First-principles data

* Ta₃W₅ in No. 25: AM05 V/N 17 Å^3/atom
* Fe₃Ni₅ in No. 10: r2SCAN formation energy per atom -0.1 eV/atom
* RuAsSe in No. 14: optB88-vdW theoretical electronic band gap 0.6 eV
* Ga₄AlAs₂Sb₃ in No. 8: r2SCAN+rVV10 electron effective mass m* 0.05 m_e
* TiNbNi₂Zn₂ in No. 164, +1% uniaxial strain along [1-100]: PBEsol (remark: without LO-TO splitting) highest-frequency Γ mode without LO–TO splitting 319 1/cm
* Zr₄C₃N in No. 123: PBEsol Hill-averaged Poisson ratio 0.205, longitudinal acoustic velocity (polycrystalline average) 8.399 km s⁻¹, polycrystalline shear wave velocity 5.117 km s⁻¹, Debye temperature ΘD from the average sound velocity 725.1 K
* Mg₂CdHgS₂Se₂ in No. 25, +3% biaxial strain in the (010) plane: PET-MAD-S 1.6 (machine-learned potential) V/N 27 Å^3/atom
* Lu₃InS in No. 221: HSE06 theoretical electronic band gap 0.0 eV